First-principles data

We ran AM05 on the (010) surface of Ag2AlF5 (Immm) (14.0 Å film) and found that its ionization potential is 6.8 eV.
When a (101) film of Nb2Pt (about 12 Å thick) is calculated with DFT-PBEsol, the work function is 4.4 eV.
We ran TM on K substituting for Ca (KCa) in tetragonal CaRu2P2 (I4/mmm, tetragonal) (1 out of 5) and found that its density of states within about 0.4 eV of the Fermi level is 0.319 states/eV per atom.
When Fe substituting for Al (FeAl) (next to 8 Al and 4 W) in tetragonal W4PtCuAl10 (I4/mmm, tetragonal) (x_Fe = 10%) is calculated with DFT-HSE06, the density of states within about 0.4 eV of the Fermi level is 0.267 states/eV per atom, the spin polarisation near the Fermi level is -23.72 %, the net spin moment of the cell is 5.072 μB and the largest spin moment on one atom is 3.406 μB.
We ran WC on δ-tungsten mononitride and found that its density of states within about 0.4 eV of the Fermi level is 0.513 states/eV per atom.
We ran DFT-HSE06 on the (100) surface of ZrNi2Cu (I4/mmm) (5.7 Å film) (remark: doubtful: it includes the strain energy of another functional's geometry) and found that its surface energy is 2.1 J/m².
We ran DFT (LDA) on hexagonal Zr5Ge4 (P63/mcm, hexagonal) and found that its density of states within about 0.4 eV of the Fermi level is 0.541 states/eV per atom.
We ran DFT-r2SCAN on tetragonal Cu8Si (I4/mmm, tetragonal) and found that its volume is 12 Å³ per atom.
We ran DFT-r2SCAN on the (11-20) surface of Ba2CaBiO6 (R-3) (6.1 Å film) and found that its mean distance to the nearest neighbour is 2.187 Å, its distance between the film's outermost nuclei is 5.215 Å and its shortest distance between two atoms is 2.030 Å.
We ran vdW-DF2 on the (11-20) surface of Co2PdNi (P-6m2) (6.4 Å film) (remark: doubtful: it includes the strain energy of another functional's geometry) and found that its surface energy is 1.4 J/m².
When monoclinic Al3PAs2 (Pm, monoclinic) is calculated with DFT (LDA), the computed widest gap near the Fermi level is 1.436 eV and the computed gap between filled and empty levels is 1.436 eV.
When a neutral missing Ni atom (VNi) (site 1 of 2) in orthorhombic CoNi3Si8 (Fmmm, orthorhombic) (24 atoms per supercell, pure elements as reference) is calculated with DFT (LDA) (remark: doubtful: it includes the strain energy of another functional's geometry), the defect formation energy is 2.8 eV.
We ran DFT (LDA) on the (001) face of monoclinic IrNiO4 (P2/c, monoclinic) (10.0 Å thick) (remark: doubtful) and found that its work function is 6.0 eV.
When CoNiZn2 (Fm-3m) is calculated with BEEF-vdW, the density of states within about 0.2 eV of the Fermi level is 0.552 states/eV per atom and the mean Fermi velocity is 3.579 10⁵ m/s.
We ran DFT-PBEsol on Al substituting for Co in B2 CoGa (Pm-3m) (1 in 16) and found that its density of states within about 0.4 eV of the Fermi level is 0.566 states/eV per atom, its spin polarisation near the Fermi level is 10.51 %, its net spin moment of the cell is 3.649 μB and its largest spin moment on one atom is 0.370 μB.
When orthorhombic In2Ga3Al2Sb7 (Imm2, orthorhombic) is calculated with HSE12, the computed widest gap near the Fermi level is 1.050 eV and the computed gap between filled and empty levels is 1.050 eV.
We ran MACE-MPA-0 (machine-learned potential) on Bi substituting for Ge in BaZrGeO5 (C2/c) (1 in 4) and found that its substitution energy is 3.0 eV.
When the (010) surface of Ta11Nb (Cmmm) (13.9 Å film) is calculated with DFT-r2SCAN, the mean distance to the nearest neighbour is 2.804 Å, the distance between the film's outermost nuclei is 11.54 Å and the shortest distance between two atoms is 2.773 Å.
When a (100) film of IrB (about 8 Å thick) is calculated with DFT (LDA), the work function is 5.5 eV.
When a (110) slab of MgCu5 (thickness ≈ 10 Å, indexed as {311} in the underlying cubic cell) is calculated with DFT-HSE06, the work function is 4.3 eV.
We ran DFT (LDA) on Cd substituting for Al (CdAl) (9-fold site) in cubic Ti6Rh7Al16 (Fm-3m, cubic) (1 out of 16) and found that its density of states within about 0.4 eV of the Fermi level is 0.621 states/eV per atom.
When P substituting for Ge (PGe) (site 5 of 6) in monoclinic Ge6C (C2/m, monoclinic) (1 out of 24) is calculated with DFT-HSE06 (remark: doubtful: it includes the strain energy of another functional's geometry), the substitution energy is 0.1 eV.
When Zn substituting for Pd (ZnPd) (next to 7 Mg, 6 Pd and 1 Sn) in monoclinic Mg5Pd6Sn (P2/m, monoclinic) (1 out of 12) is calculated with DFT-PBEsol, the substitution energy is 1.1 eV.
When a sheet of AlAsSiS (P3m1) (3 layers) is calculated with rVV10 (remark: doubtful), the electron affinity is 4.7 eV.
We ran DFT-r2SCAN on tetragonal TaWAu (P4/nmm, tetragonal) and found that its volume is 17 Å³ per atom.
When a free-standing 2D crystal of monoclinic PdP2S6 (C2, monoclinic) (thickness of 3 layers) is calculated with rVV10, the cleavage energy is 0.4 J/m².
We ran rev-vdW-DF2 on orthorhombic TaMo2WSe8 (Pmm2, orthorhombic) and found that its volume is 21 Å³ per atom.
When Mn substituting for Co in ScCoAl5 (P4/mmm) (1 in 4) is calculated with MACE-MPA-0 (machine-learned potential), the substitution energy is 1.0 eV.
When the (100) surface of BaCaSi (Pnma) (12.7 Å film) is calculated with DFT-r2SCAN, the surface energy is 0.9 J/m².
When Al substituting for Pt in CaYPt2 (Fm-3m) (1 in 16) is calculated with MGGAC, the density of states within about 0.4 eV of the Fermi level is 0.461 states/eV per atom.
When In substituting for P (InP) (site 2 of 5) in monoclinic BeP2 (beryllium diphosphide) (C2/c, monoclinic) (1 out of 32) is calculated with DD-RSH-CAM, the computed widest gap near the Fermi level is 0.742 eV and the computed gap between filled and empty levels is 0.742 eV.
We ran r2SCAN+rVV10 on monoclinic VHf2Se2S4 (C2/m, monoclinic) and found that its volume is 22 Å³ per atom.